{"formula": "clean TiN(100)", "case": "reaction SiMe2(C2H4CF3)(NMe2) → C7H15F3NSi* + H* (by C-H scission, on the surface's metal atoms; SiMe2(C2H4CF3)(NMe2) = (dimethylamino)dimethyl(3,3,3-trifluoropropyl)silane), 1.16 nm² cell, gas at 10 Pa", "xc": "transition-state theory on rev-vdW-DF2//r2SCAN+rVV10", "remark": "this method missed its lab check on sticking probabilities; assumes that the H is carried off", "log10 of the net rate per site in s⁻¹, ignoring competing reactions (150 °C)": -8.0, "log10 of the net rate per site in s⁻¹, ignoring competing reactions (250 °C)": -7.3, "log10 of the net rate per site in s⁻¹, ignoring competing reactions (350 °C)": -6.7, "log10 of the net rate per site in s⁻¹, ignoring competing reactions (450 °C)": -6.3}
{"formula": "amorphous HfO2 film surface with an areal OH density of 6.7/nm²", "case": "reaction OH* + BuSH → SBu* + H2O (BuSH = butanethiol), 1.19 nm² cell", "xc": "optB88-vdW//r2SCAN+rVV10", "remark": "not checked against measurements; one patch of a glass that a learned potential made", "reaction energy (from the separated reactants to the adsorbed products) [eV]": -1.03, "reaction energy (from the separated reactants to the separated products) [eV]": -0.12, "desorption energy of the gaseous product [eV]": 0.91}